Computed values

r2SCAN+rVV10 predicts that InSbTe4 [C2/m] has a minimum site-exchange energy of two unlike atoms of 0.09 eV.
DFT-r2SCAN predicts that orthorhombic Ca3Pt2Ga2 [Pbcm, No. 57] has a minimum site-exchange energy of two unlike atoms of 0.77 eV.
r2SCAN+rVV10 gives orthorhombic TaTe3 [Cmcm, No. 63] a minimum site-exchange energy of two unlike atoms of 3.93 eV.
DFT-r2SCAN predicts that Zr2Fe2Ni5 [C2/m] has a minimum site-exchange energy of two unlike atoms of 0.23 eV.
DFT-r2SCAN predicts that monoclinic Y2MnSi2 [C2/m, No. 12] has a minimum site-exchange energy of two unlike atoms of 2.54 eV.
DFT-r2SCAN predicts that orthorhombic Rb2ZnTe2 [Ibam, No. 72] has a minimum site-exchange energy of two unlike atoms of 2.34 eV.
DFT-r2SCAN gives tetragonal AgHg2GaTe4 [I-42m, No. 121] a minimum site-exchange energy of two unlike atoms of 0.14 eV.
DFT-r2SCAN predicts that orthorhombic BiMg2O4 [P222_1, No. 17] (elements: metals) has a minimum site-exchange energy of two unlike atoms of -0.43 eV.
DFT-r2SCAN predicts that CuHg2GaSe4 [I-4] (elements: metals) has a minimum site-exchange energy of two unlike atoms of 0.21 eV.
r2SCAN+rVV10 gives monoclinic AgSn3Te4 [P2/c, No. 13] a minimum site-exchange energy of two unlike atoms of -0.01 eV.
DFT-r2SCAN gives α-AgSbS2 [C2/c, No. 15] a minimum site-exchange energy of two unlike atoms of 1.30 eV.
DFT-r2SCAN gives monoclinic Cu2HgSnSe3S [Cm, No. 8] a minimum site-exchange energy of two unlike atoms of 0.17 eV.
DFT-r2SCAN gives Fe5Zn3 [Cmmm] a minimum site-exchange energy of two unlike atoms of 0.09 eV.
DFT-r2SCAN predicts that CsCl-type RhIn [Pm-3m, No. 221] (elements: metals) has a minimum site-exchange energy of two unlike atoms of 3.42 eV.
r2SCAN+rVV10 gives tetragonal Sc2SiSe [I4_1/amd, No. 141] (elements: metals) a minimum site-exchange energy of two unlike atoms of 7.38 eV.
DFT-r2SCAN gives chalcopyrite TlAgS2 a minimum site-exchange energy of two unlike atoms of 0.69 eV.